Within N12, TiSn4S2Se8 in P3m1, No. 156 is found to have a calculated energy of the lowest unoccupied state relative to the highest occupied state of 0.049 eV.
A neutral nitrogen interstitial defect in hollandite KCr4O8 (periodic cell with 26 atoms) was studied in GGA-PBEsol, where its density of states N(E) averaged over approximately E_F ± 0.4 eV equals 0.347 states/eV per atom, its spin polarisation in the vicinity of the Fermi level equals 98.67 %, its total spin magnetic moment of the cell equals 17 μB and its highest spin moment of any atom equals 1.945 μB.
Within PET-OMat-S (machine-learned potential), the neutral tin self-interstitial in Ag2SnSiTe4 in Fmm2, No. 42 (32-atom simulation cell, with respect to the elemental phases) is found to have a defect formation enthalpy ΔH_f of 0.8 eV.
A (110)-oriented surface of La4YCu5 in P4/mmm, No. 123 (film 7.5 angstroms in thickness) was studied in BLYP, where its calculated energy gap equals 0.0 eV.
A (11-20)-oriented surface of CdGaSbTe in R3m, No. 160 (film 6.6 angstroms in thickness) was studied in HSE, where its calculated direct gap E_g,dir equals 1.389 eV.
A (001)-oriented surface of MgScPt in Pnma, No. 62 (film 16.5 angstroms in thickness) was studied in HSE (remark: doubtful: it includes the strain energy of another functional's geometry), where its surface energy per unit area equals 1.3 J/m^2.
Within r²SCAN, Mg2Ta2Ir3 in R-3m, No. 166 is found to have a cell parameter a of 4.434 angstrom and a lattice parameter c of 21.71 angstrom.
Within r2SCAN+rVV10, a neutral vacant scandium site in ScMnRh6 in Pmmm, No. 47 (32-atom simulation cell, with respect to the elemental phases) (remark: doubtful: it includes the strain energy of another functional's geometry) is found to have a defect formation enthalpy ΔH_f of 4.9 eV.
Within GGA-PBEsol, a (10-11)-oriented surface of Mg8ScPt6 in R-3, No. 148 (film 12.3 angstroms in thickness) is found to have a density of states N(E) averaged over approximately E_F ± 0.2 eV of 0.404 states/eV per atom.
A neutral vacant strontium site (site 1 of 2) in Sr3LaTaAl3O12 in Amm2, No. 38 (periodic cell with 40 atoms) was studied in HSE, where its density of states N(E) averaged over approximately E_F ± 0.4 eV equals 0.385 states/eV per atom.
Ca2Cu2CoO2S2 in I4/mmm, No. 139 was studied in GGA-PBEsol (remark: doubtful), where its magnetization M equals 0.2 μB/atom.
Within GGA-PBEsol, an iron-on-rhodium substitution (next to 3 Pt, 6 Rh and 3 Ru) in Ru7Rh2Pt5 in P3m1, No. 156 (Fe doping level: 16.7%) is found to have a density of states N(E) averaged over approximately E_F ± 0.4 eV of 1.124 states/eV per atom, a spin polarisation in the vicinity of the Fermi level of 2.15 % and a highest spin moment of any atom of 2.661 μB.